Simulation summary

According to r²SCAN, rock-salt quicklime (uniaxially strained by +1.2% along [110]) has an energy relative to the unstrained cell of 1.198 meV/atom and a uniaxial stress, positive in tension of 2.310 GPa.
According to r²SCAN, BaAg2GeSe3S (space group Cm, no. 8) (ε_biax = +0.75% in the (010) plane) has an energy relative to the unstrained cell of 0.554 meV/atom and a mean in-plane stress, positive in tension of 0.512 GPa.
According to GGA-PBEsol, 4H-zinc sulphide (uniaxially strained by -2% along [1-100]) has an energy relative to the unstrained cell of 2.560 meV/atom and a uniaxial stress, positive in tension of -1.864 GPa.
According to SevenNet-l3i5 (machine-learned potential), cubic perovskite STO (ε_biax = +1.2% in the (111) plane) has an energy relative to the unstrained cell of 3.574 meV/atom and a mean in-plane stress, positive in tension of 3.842 GPa.
According to r²SCAN, Y3Sc3Al2N8 (space group R3m, no. 160) (uniaxially strained by +1.5% along [1-100]) has an energy relative to the unstrained cell of 2.157 meV/atom and a uniaxial stress, positive in tension of 3.825 GPa.
At the r²SCAN level, Ir6LiAl5 (space group Cmmm) (+1% uniaxial strain along [001]) (remark: doubtful) shows an energy relative to the unstrained cell of 1.319 meV/atom.
At the r²SCAN level, ordered Zn2S0.5Se0.5Po (space group I-42m, no. 121) (uniaxially strained by +1% along [110]) shows an energy relative to the unstrained cell of 0.520 meV/atom and a uniaxial stress, positive in tension of 0.689 GPa.
At the MACE-MPA-0 (machine-learned potential) level, Fe13Ge3 (space group Pm-3m, no. 221) (ε_biax = +0.75% in the (001) plane) shows an energy relative to the unstrained cell of 0.790 meV/atom and a mean in-plane stress, positive in tension of 1.415 GPa.
At the GGA-PBEsol level, Pb5MgSe3Te3 (space group P3m1, no. 156) (ε_biax = -1.5% in the (11-20) plane) shows an energy relative to the unstrained cell of 3.768 meV/atom and a mean in-plane stress, positive in tension of -1.349 GPa.
At the GGA-PBEsol level, trigonal potassium fluorogermanate (ε_biax = -1.2% in the (0001) plane) shows an energy relative to the unstrained cell of 1.493 meV/atom and a mean in-plane stress, positive in tension of -0.949 GPa.
According to EAM (force field), TiPdNi4 (space group F-43m) (+2.4% uniaxial strain along [001], other dimensions held) has an energy relative to the unstrained cell of 4.906 meV/atom and a uniaxial stress, positive in tension of 4.973 GPa.
At the rev-vdW-DF2 level, hafnium tetrachloride (space group P2/c, no. 13) (+2% biaxial (001) strain at constant perpendicular cell length) shows an energy relative to the unstrained cell of 0.940 meV/atom and a mean in-plane stress, positive in tension of 0.433 GPa.
At the SevenNet-l3i5 (machine-learned potential) level, Cr2Co3Ir3 (space group Fmmm, no. 69) (uniaxially strained by +2.25% along [100]) shows an energy relative to the unstrained cell of 2.003 meV/atom and a uniaxial stress, positive in tension of 2.405 GPa.
According to r2SCAN+D3(BJ), ZnIn2Se4 (space group R3m) (+3% biaxial strain in the (0001) plane, other dimensions held) has an energy relative to the unstrained cell of 17.42 meV/atom and a mean in-plane stress, positive in tension of 3.422 GPa.
According to SevenNet-0 (machine-learned potential), SbInF6 (space group R-3, no. 148) (ε_biax = -2.25% in the (0001) plane) (remark: doubtful: it relaxed to a cell whose proportions differ from the given one's by over 8%) has an energy relative to the unstrained cell of 0.569 meV/atom and a mean in-plane stress, positive in tension of -0.196 GPa.
According to MACE-MPA-0 (machine-learned potential), Hf2MoCo6Al3 (space group P4/mmm, no. 123) (+3.6% biaxial (001) strain at constant perpendicular cell length) (remark: doubtful: it relaxed to a cell whose proportions differ from the given one's by over 8%) has an energy relative to the unstrained cell of 36.56 meV/atom and a mean in-plane stress, positive in tension of 11.03 GPa.
According to r²SCAN, ordered Sr0.5Ca0.5Y2O4 (space group Amm2, no. 38) (ε_biax = -1.2% in the (001) plane) has an energy relative to the unstrained cell of 3.469 meV/atom and a mean in-plane stress, positive in tension of -2.999 GPa.
According to PET-OMat-S (machine-learned potential), Pd7Cd (space group Fm-3m, no. 225) (+2.4% biaxial (110) strain at constant perpendicular cell length) has an energy relative to the unstrained cell of 16.79 meV/atom and a mean in-plane stress, positive in tension of 6.669 GPa.
According to r2SCAN+D3(BJ), SnMo3S7Te (space group P3m1, no. 156) (under +4.5% shear between [1-100] and [0001]) has an energy relative to the unstrained cell of 0.971 meV/atom and a shear stress of 0.423 GPa.
At the GGA-PBEsol level, scheelite lutetium orthovanadate (uniaxially strained by +0.8% along [100]) shows an energy relative to the unstrained cell of 0.311 meV/atom and a uniaxial stress, positive in tension of 1.279 GPa.
At the MACE-MPA-0 (machine-learned potential) level, germanium (space group P43212, no. 96) (+1% biaxial (001) strain at constant perpendicular cell length) shows an energy relative to the unstrained cell of 2.328 meV/atom and a mean in-plane stress, positive in tension of 1.661 GPa.
At the MACE-MPA-0 (machine-learned potential) level, Y4PtAl3 (space group Pmm2, no. 25) (-4.5% biaxial (010) strain at constant perpendicular cell length) shows an energy relative to the unstrained cell of 43.57 meV/atom and a mean in-plane stress, positive in tension of -7.183 GPa.
At the PET-OMAD-S+D3(BJ) (machine-learned potential) level, HgGaBr4 (space group P-1) (+1.5% biaxial strain in the (001) plane) shows an energy relative to the unstrained cell of 1.049 meV/atom and a mean in-plane stress, positive in tension of 0.376 GPa.
According to PET-OMat-S (machine-learned potential), Rh4NiCu5 (space group P3m1, no. 156) (ε_biax = +1% in the (0001) plane) has an energy relative to the unstrained cell of 2.734 meV/atom and a mean in-plane stress, positive in tension of 3.276 GPa.
At the PET-OMAD-S+D3(BJ) (machine-learned potential) level, WMo2S2Se4 (space group Cm, no. 8) (ε_biax = -2.4% in the (001) plane) shows an energy relative to the unstrained cell of 10.71 meV/atom and a mean in-plane stress, positive in tension of -4.293 GPa.
According to MACE-MPA-0 (machine-learned potential), Mo2In2C (space group P63/mmc, no. 194) (ε_biax = +1% in the (0001) plane) has an energy relative to the unstrained cell of 2.293 meV/atom and a mean in-plane stress, positive in tension of 2.190 GPa.
According to r2SCAN+D3(BJ), Kr (space group Fm-3m) (+2% biaxial strain in the (111) plane) has an energy relative to the unstrained cell of 0.768 meV/atom and a mean in-plane stress, positive in tension of 0.123 GPa.
At the PET-MAD-S 1.6 (machine-learned potential) level, Sr3Zn (space group P4/mmm, no. 123) (ε_biax = +1% in the (001) plane) shows an energy relative to the unstrained cell of 0.868 meV/atom and a mean in-plane stress, positive in tension of 0.329 GPa.
According to r²SCAN, Ru3Co3Ni (space group I4mm, no. 107) (ε_biax = -1.5% in the (001) plane) (remark: doubtful) has an energy relative to the unstrained cell of 3.254 meV/atom and a mean in-plane stress, positive in tension of -3.265 GPa.
According to r2SCAN+D3(BJ), n-butane (C4H10) (-3.6% biaxial (001) strain at constant perpendicular cell length) has an energy relative to the unstrained cell of 1.715 meV/atom and a mean in-plane stress, positive in tension of -1.187 GPa.
According to r2SCAN+D3(BJ), In2Ga4Te3S3 (space group Cm, no. 8) (under +6.75% shear between [010] and [001]) has an energy relative to the unstrained cell of 4.151 meV/atom and a shear stress of 0.723 GPa.
According to GGA-PBEsol, TaNbN (space group Cm) (+0.75% biaxial strain in the (001) plane) (remark: doubtful) has an energy relative to the unstrained cell of 1.955 meV/atom.